DFT results

Compound	Space group	Case	Method	Remark	Result
amorphous InGaZnO4 (cooled at 270 K/ps)	-	O atom (neighbours Ga at 1.84 Å (which has 4 O), Zn at 2.02 Å (4 O), In at 2.03 Å (4 O); 3.01 Å from the defect) at an O vacancy (charge 0; the missing O was bonded to 1 In and 2 Zn; nearest metals Zn at 1.7 Å, Zn at 1.7 Å, In at 2.5 Å, Ga at 3.6 Å and Zn at 3.6 Å), 1 eV broadening, energy scale calibrated to ZnO's measured peak	r²SCAN with a full core hole	such values missed their lab check; a learned potential made the glass	energy of the 5th of 5 peaks in the oxygen K-edge X-ray absorption spectrum 545.7 eV
W_Hf near the a-HfO2/monolayer WSe2 interface	-	1.8 Å into the amorphous HfO2 from interface 1, at a site bonded to 5 O	TASK	one site in one model; shallow levels aren't counted; includes a wider rearrangement of the stack	charge state of lowest formation energy for EF at the WSe2 monolayer VBM 2 e; most stable charge state for EF at the CBM of single-layer WSe2 1 e
reaction Ti(CH3CH(CH3)O)3(CH3C(CH3)O)* → Ti(CH3CH(CH3)O)3* + CH3C(CH3)O* on Si/Ti-terminated C54-TiSi2(131) (axes a < b < c)	-	-	rev-vdW-DF2	this method puts whole depositions too far uphill	energy of reaction with all species adsorbed separately -1.17 eV
O interstitial adjacent to the As-terminated In0.5Ga0.5As(001)/Al2O3 interface	-	8.6 Å into the In0.5Ga0.5As from interface 1, the upper As-terminated (001) face of In0.5Ga0.5As against Al2O3, bonded to 1 As + 1 Ga at charge 0, bonded to 2 Ga + 2 In at charge -2	TASK	one site in one model; one charge is only metastable; its depth differs with its charge; the same calculation in HSE06 missed its lab check	0/-2 trap level above the In0.5Ga0.5As valence band edge 1.01 eV
diamond cubic Si	No. 227	platinum–arsenic complex (PtSi–AsSi), net spin 1 μB at charge 0 and 2 μB at charge -1	HISS	the spin is unsure; from an extrapolated curve; such barriers missed their lab check, and real ones can be far lower	classical hole-capture energy barrier from the crossing of the configuration-coordinate curves, initial charge -1 1.47 eV
splitting of SiH(CH3)3* into SiH(CH3)2* and CH3* on the (110) face of molybdenum with preadsorbed fluorine at 10.7 × 10¹⁴ cm⁻²	-	1.12 nm² cell	r²SCAN+rVV10//rev-vdW-DF2	the same calculation in rev-vdW-DF2 missed its lab check on clean surfaces' barriers; the layer has a lower arrangement that the search missed; the layer rearranges into a higher form than its reference, and a lower one may exist; only an estimate, as no saddle converged	transition-state energy relative to the gas-phase reactant 0.07 eV
Ti(NMe2)4 adsorbed on Ge(100)-(2×1), with one H on each dimer atom	-	coverage 0.78 per nm², intact	r²SCAN+rVV10	-	slab deformation energy 0.01 eV; adsorbate distortion energy 0.03 eV; interaction energy (E_int) of the distorted fragments, adsorbate and surface -0.68 eV; ΔEc,nl on adsorption (nonlocal dispersion term) -0.51 eV
transition state of the gas-phase ligand exchange Ta(N(CH3)2)5 + SiH2Cl2 → TaH(N(CH3)2)4 + SiHCl2N(CH3)2	-	singlet path, step 2 of 2	ωB97X-D3(BJ)	-	r(Ta–N) of the scissile bond 2.32 angstrom; tantalum-nitrogen bond order from Mayer analysis for the bond that the reaction breaks 0.42; r(Si–H) of the scissile bond 1.60 angstrom; silicon-hydrogen bond order from Mayer analysis for the bond that the reaction breaks 0.52; Ta–H distance (bond formed in the reaction) 1.93 angstrom; Ta-H Mayer bond order (bond formed by the reaction) 0.38